Calculated properties

| Compound | Space group | System | Functional | Remark | Equilibrium activation energy of diffusion by P vacancies, from its most stable site (Mo-rich) [eV] | Equilibrium activation energy of diffusion by P vacancies, from its most stable site (P-rich) [eV] |
|---|---|---|---|---|---|---|
| MoP | P-6m2 | dissolved Rh, rich limits set by the pure elements or spontaneous vacancies, ignoring other compounds | optB86b-vdW on r2SCAN geometries | the same calculation in r2SCAN missed its lab check; this route is in doubt | 4.25 | 8.36 |